DFT results

orthorhombic ordered Na0.5Li1.5CuN in Pmm2, #25 by HSE06 → computed band gap 0.5 eV